{"formula": "clean m-HfO₂(-111)", "case": "one impact of a neutral 25 eV Br atom, incident normal to the surface, aimed at a point 0.1 Å from the highest Hf atom, on a line 1.69 Å from O at the top and 0.10 Å from Hf 0.9 Å under the top, slab at 0 K, depths below the host's highest atom, with negative values above it", "xc": "r2SCAN molecular dynamics", "remark": "one trajectory, not a mean", "projectile depth after 1.2 fs [Å]": -3.66, "projectile depth after 9.2 fs [Å]": -3.03, "projectile depth after 17.3 fs [Å]": -2.40, "projectile depth after 25.3 fs [Å]": -1.77, "projectile depth after 33.5 fs [Å]": -1.14, "projectile depth after 42.8 fs [Å]": -0.66}